Simulation summary

Calculations on a slab cut parallel to the (100) plane of YMnSiN (thickness t ≈ 7 Å (ordered-cell indices), Fe substitution at the outermost Mn sites) with PBEsol yield an average DOS within approximately ±0.2 eV of the Fermi level of 0.457 states/eV per atom, a degree of spin polarisation around EF of -14.76 % and a highest spin magnetic moment among all atomic sites of 1.726 μ_B.
Calculations on the (100) Ti4Fe surface (No. 87) (14.1 Å thick) with OFR2 yield an average DOS within approximately ±0.2 eV of the Fermi level of 1.172 states/eV per atom.
Calculations on the (110) surface of V4W3Mn (P4/mmm) (8.5 Å film) with PBEsol yield an average DOS within approximately ±0.2 eV of the Fermi level of 0.872 states/eV per atom.
Calculations on the (100) LaCuIn3 surface (No. 107) (9.0 Å thick) with r2SCAN (remark: doubtful) yield an average DOS within approximately ±0.2 eV of the Fermi level of 0.551 states/eV per atom.
Calculations on Co3Pt4Cu (No. 123) with r²SCAN+rVV10 yield an average DOS within approximately ±0.2 eV of the Fermi level of 0.689 states/eV per atom, a degree of spin polarisation around EF of -54.66 % and a highest spin magnetic moment among all atomic sites of 2.203 μ_B.
With HSE06, we obtain for the (110) FePd2Cu surface (No. 123) (3.8 Å thick) (remark: doubtful: the cells may be in different spin or electronic states, so their differences needn't come from the stated change) an average DOS within approximately ±0.2 eV of the Fermi level of 0.266 states/eV per atom and a degree of spin polarisation around EF of -12.65 %.
With PBEsol, we obtain for the (001) MoCoNi2 surface (No. 63) (4.1 Å thick) an average DOS within approximately ±0.2 eV of the Fermi level of 0.738 states/eV per atom.
With BLYP, we obtain for TiCo2Al2 (R3m) an average DOS within approximately ±0.2 eV of the Fermi level of 0.943 states/eV per atom, a degree of spin polarisation around EF of -20.15 % and a highest spin magnetic moment among all atomic sites of 0.669 μ_B.
With BEEF-vdW, we obtain for the (101) surface of ZrCo2Ni4 (I4/mmm) (11.0 Å film) an average DOS within approximately ±0.2 eV of the Fermi level of 1.200 states/eV per atom, a degree of spin polarisation around EF of -50.98 % and a highest spin magnetic moment among all atomic sites of 1.678 μ_B.
Calculations on Nb4AlC2P (No. 187) with BEEF-vdW yield an average DOS within approximately ±0.2 eV of the Fermi level of 0.394 states/eV per atom.
With vdW-DF2, we obtain for the (11-20) MnPdS2 surface (No. 166) (4.7 Å thick) an average DOS within approximately ±0.2 eV of the Fermi level of 0.612 states/eV per atom, a degree of spin polarisation around EF of 11.07 % and a highest spin magnetic moment among all atomic sites of 3.771 μ_B.
Calculations on the (110) surface of TaCu2Al (P4/mmm) (6.1 Å film) with HSE06 (remark: doubtful) yield an average DOS within approximately ±0.2 eV of the Fermi level of 0.472 states/eV per atom.
Calculations on Sc5PtAu4 (No. 123) with vdW-DF-cx yield an average DOS within approximately ±0.2 eV of the Fermi level of 0.706 states/eV per atom.
With r²SCAN+SOC, we obtain for the (010) ordered Ta0.5Nb0.5W3 surface (No. 44) (6.7 Å thick) an average DOS within approximately ±0.2 eV of the Fermi level of 0.867 states/eV per atom.
Calculations on the (101) MoNi4 surface (No. 87) (6.0 Å thick) with BEEF-vdW yield an average DOS within approximately ±0.2 eV of the Fermi level of 1.307 states/eV per atom.
Calculations on MnFe (P-6m2) with PBEsol+SOC yield an average DOS within approximately ±0.2 eV of the Fermi level of 1.165 states/eV per atom.